Calculated properties

Compound  Space group  Case  Functional  Remark  Result
Zn₂PdAg  P4/mmm, No. 123  -  PET-OMAD-S (machine-learned potential)  doubtful: it relaxed to a cell whose proportions differ from the given one's by over 8%  lowest zone-centre optic mode frequency (negative when imaginary) 109.8 cm-1
Lu₂AsBi  R3̄m, No. 166  +2.4% biaxial strain in (0001), no Poisson relaxation  DFT-PBEsol  -  lowest zone-centre optic mode frequency (negative when imaginary) 79.05 cm-1
Sn₂Co  I4/mcm, No. 140  -  DFT-PBEsol  -  lowest zone-centre optic mode frequency (negative when imaginary) 104.1 cm-1
Al₆CuIrTi  P4mm, No. 99  -  PET-OMat-S (machine-learned potential)  -  lowest zone-centre optic mode frequency (negative when imaginary) 91.76 cm-1
GaIn₄P₄Sb  Imm2, No. 44  under an applied pressure of 3 GPa  GFN1-xTB (tight binding)  -  lowest zone-centre optic mode frequency (negative when imaginary) -36.22 cm-1
VSCl  C2/m, No. 12  -  rVV10  -  lowest zone-centre optic mode frequency (negative when imaginary) 125.5 cm-1
AgSc₂F₈  C2/m, No. 12  -  PET-MAD-S 1.6 (machine-learned potential)  -  lowest zone-centre optic mode frequency (negative when imaginary) 74.74 cm-1
ordered Ga₀.₅Sc₀.₅N  C2/m, No. 12  -  DFT-r2SCAN  -  lowest zone-centre optic mode frequency (negative when imaginary) -32.96 cm-1
Ni₃Zn₂As  R3̄m, No. 166  -  DFT-PBEsol  -  lowest zone-centre optic mode frequency (negative when imaginary) -82.70 cm-1
In4AsP3  Pm-3m  -2% uniaxial strain along [110]  DFT-r2SCAN  -  lowest zone-centre optic mode frequency (negative when imaginary) 44.09 cm-1
BaBiAsO6  P312  -  r2SCAN+D3(BJ)  -  lowest zone-centre optic mode frequency (negative when imaginary) 93.64 cm-1; mean electronic dielectric constant ε∞ 3.808; zero-frequency electronic refractive index (directional average) 1.952; double refraction (ne − no) -0.274
Hg₂Mg₂Se₃Te  R3m, No. 160  -  DFT-PBEsol  -  lowest zone-centre optic mode frequency (negative when imaginary) 18.25 cm-1
WSnS₂Te₂  P6̄m2, No. 187  -  r2SCAN+rVV10  -  lowest zone-centre optic mode frequency (negative when imaginary) -66.81 cm-1
AlAgPtPd  I4/mmm, No. 139  at the lattice parameters of PdPtAgGa  DFT-HSE06  -  lowest zone-centre optic mode frequency (negative when imaginary) 82.17 cm-1
full-Heusler Ru₂VSi  -  -  vdW-DF-cx  not the ground state  lowest zone-centre optic mode frequency (negative when imaginary) 228.1 cm-1
AlGa₅N₄As₂  P3m1, No. 156  -  MACE-MPA-0 (machine-learned potential)  -  lowest zone-centre optic mode frequency (negative when imaginary) 10.37 cm-1
Sc2InAlN4  P3m1  at 4 GPa  DFT-PBEsol  doubtful: the cell's symmetry or starting geometry may have kept it from a lower structure  lowest zone-centre optic mode frequency (negative when imaginary) 86.12 cm-1; average lattice thermal conductivity at 300 K 31.23 W/(m K); 300 K lattice thermal conductivity (LTC) transverse to the c axis 37.75 W/(m K); κL,c(300 K) 18.19 W/(m K); lattice thermal conductivity (κxx + κyy + κzz)/3 at 300 K with one isotope per element 31.28 W/(m K)
ZnHgCd₂Se₃S  Pmm2, No. 25  +2.4% biaxial strain in (001), no Poisson relaxation  DFT-PBEsol  -  lowest zone-centre optic mode frequency (negative when imaginary) 29.55 cm-1
PtV  P4/mmm, No. 123  uniaxial [001] strain of -1%  DFT-PBEsol  -  lowest zone-centre optic mode frequency (negative when imaginary) 179.2 cm-1
Rh₃V  Pm3̄m, No. 221  uniaxial [001] strain of +1.2%  HISS  -  lowest zone-centre optic mode frequency (negative when imaginary) 124.9 cm-1
LiKSO4  I-4  -  PBEsol+D3  -  lowest zone-centre optic mode frequency (negative when imaginary) -44.42 cm-1
AlAsO4  P3121  -  PET-OMat-S (machine-learned potential)  -  lowest zone-centre optic mode frequency (negative when imaginary) 50.78 cm-1
Pt₂HfSe₆  R3̄, No. 148  at the lattice parameters of HfPt₂S₆  r2SCAN+D3(BJ)  -  lowest zone-centre optic mode frequency (negative when imaginary) -56.82 cm-1
SrSbNO₂  Ima2, No. 46  -  MACE-MPA-0+D3(BJ) (machine-learned potential)  -  lowest zone-centre optic mode frequency (negative when imaginary) -81.40 cm-1
Ga₃Ca₂Si  Cm, No. 8  -  PET-OMAD-S (machine-learned potential)  -  lowest zone-centre optic mode frequency (negative when imaginary) 95.50 cm-1
A15 Ta3Au  Pm-3n  +1% biaxial strain in the (001) plane, other dimensions held  DFT-r2SCAN  -  lowest zone-centre optic mode frequency (negative when imaginary) 71.84 cm-1
AlLaO₃  Imma, No. 74  -  DFT-PBEsol  -  lowest zone-centre optic mode frequency (negative when imaginary) 34.99 cm-1
BaCa2O3  Immm  -  DFT-PBEsol  -  lowest zone-centre optic mode frequency (negative when imaginary) -145.1 cm-1; mean electronic dielectric constant ε∞ 4.026; zero-frequency electronic refractive index (directional average) 2.006
Ga₂Sc  Cmcm, No. 63  -  DFT-PBEsol  -  lowest zone-centre optic mode frequency (negative when imaginary) 59.12 cm-1
PtZrTiSe₆  P312, No. 149  -  vdW-DF2  -  lowest zone-centre optic mode frequency (negative when imaginary) -38.58 cm-1
GeClBr  Pnma, No. 62  -  r2SCAN+rVV10  -  lowest zone-centre optic mode frequency (negative when imaginary) 32.35 cm-1
Al₃RhCo₂  Cmmm, No. 65  -  DFT-r2SCAN  -  lowest zone-centre optic mode frequency (negative when imaginary) 156.0 cm-1